When B on C's site next to Sn on C's site in C (Fd-3m) (charge 0, spin 1/2, about C3v symmetry, nucleus: B with 3 C at 1.54 Å and 1 Sn at 1.94 Å, part of the defect and with the most spin) is calculated with HSE06 hybrid DFT, the quadrupole coupling eQVzz/h of ¹¹B is 2.09 MHz, the field-gradient asymmetry η is 0.00, the net spin on the atom (in its Voronoi cell) is 0.361 electrons, the net s spin on the atom (in its PAW sphere) is 0.025 electrons and the net p spin on the atom (in its PAW sphere) is 0.245 electrons.
We ran HSE06 hybrid DFT on the Ni_B defect in boron nitride (F-43m, #216) (charge -1, spin 1, about Cs symmetry, nucleus: B with 4 N at 1.51 to 1.59 Å, 2.59 Å from the atom with the most spin, mean of 2 alike) and found that its quadrupole coupling eQVzz/h of ¹¹B is -0.59 MHz, its field-gradient asymmetry η is 0.38, its net spin on the atom (in its Voronoi cell) is 0.003 electrons, its net s spin on the atom (in its PAW sphere) is -0.001 electrons and its net p spin on the atom (in its PAW sphere) is -0.003 electrons.
When B on Si's site next to a vacancy of O in HfSiO4 (I41/amd) (charge 0, spin 1/2, about Cs symmetry, nucleus: B with 3 O at 1.39 Å, part of the defect, 4.13 Å from the atom with the most spin) is calculated with r2SCAN on HSE06 geometries, the quadrupole coupling eQVzz/h of ¹¹B is 3.35 MHz and the net spin on the atom (in its Voronoi cell) is 0.070 electrons.
We ran HSE06 hybrid DFT on the (Ti_Si + B_Si) complex in beta-trisilicon tetranitride (charge 0, spin 1/2, about Cs symmetry, nucleus: B with 4 N at 1.57 to 1.63 Å, part of the defect, 1.63 Å from the atom with the most spin) and found that its quadrupole coupling eQVzz/h of ¹¹B is -0.59 MHz, its field-gradient asymmetry η is 0.87, its net spin on the atom (in its Voronoi cell) is -0.011 electrons, its net s spin on the atom (in its PAW sphere) is -0.004 electrons and its net p spin on the atom (in its PAW sphere) is -0.012 electrons.